Calculated properties

Cs3Bi (cesium bismuthide) (Fm-3m), temperature: 300, bands: hse06, carriers: electrons, doping: 19 by AMSET without the carriers' screening of phonons (r2SCAN's bands fitted to HSE06's, with spin-orbit coupling) → AMSET-calculated electron mobility μ_e at room temperature 107 cm²/(V s), μ_e (AMSET, 300 K, second-best axis) 107 cm²/(V s), relative contribution of polar optical phonons to electron scattering in the pure crystal at room temperature 99 %, electron POP scattering rate at room temperature (undoped crystal) 112.0 per ps, electron drift mobility μ computed using AMSET at a carrier density of 10¹⁹ cm⁻³ and 300 K 89 cm²/(V s), electrical conductivity at an electron concentration of 10¹⁹ cm⁻³ and 300 K (AMSET) 143 S/cm
NdYbHf2Si8C3N11 (P1) by HSE06 (remark: 4f levels left out) → calculated energy band gap 2.24 eV
Ni8Pd (I4/mmm), double counting: fixed, bands: r2scan, kelvin: 600 by r2SCAN+DMFT at 600 K with a fixed double counting (remark: with mostly assumed scattering) → κ_el (DMFT, PM phase, T = 600 K) 74.1 W/mK
LiInSe2 (lithium indium selenide) (Fd-3m) by r2SCAN+rVV10 → ρ 5.46 g/cm³, E_compound − E_competing phases 36 meV/atom, cohesion energy 3.41 eV/atom; vs expt.: LiInSe2 (orthorhombic, Pna21): density = 4.47 g/cm³
NdTh4As5 (I4/m) by r2SCAN+rVV10 → ΔE_f -1.66 eV/atom
TaNi2B2 (I4/mmm) by PBEsol → ΔE_f -0.59 eV/atom
Ba2Pd3O8 (R-3m) by r2SCAN → magnetic moment 0.00 μB/atom
Cu3Co2AlO6 (P-3m1) by r2SCAN+U → ΔE_f -1.50 eV/atom
thiospinel CoRh2S4 (Fd-3m) by r2SCAN+rVV10 → magnetic moment 0.00 μB/atom
Sr2HfS4 (Pbam) by r2SCAN+rVV10 → magnetic moment 0.00 μB/atom
RuVO4 (Cmmm) by r2SCAN, for the best-conducting or the mean polarisation (remark: above a zero of ε1 at 1.79 eV that is too damped to count) → energy ħω_pl of the lowest plasma resonance (highest-conductivity or mean polarisation) 10.39 eV
HfTaC (P3m1), (01-12)-oriented surface by r2SCAN → specific surface energy 2.36 J/m^2
Nb19Ge5 (Pmmm), (116)-oriented surface by r2SCAN → specific surface energy 2.15 J/m^2
Si7S4 (I-42m) by r2SCAN → calculated smallest direct band-gap energy E_g,dir 1.53 eV
Hf4AsN4Br2 (R-3m) by r2SCAN+D4 → ΔE_f -1.77 eV/atom
CaGdTiNbO7 (Imma), (112) surface by r2SCAN → specific surface energy 1.38 J/m^2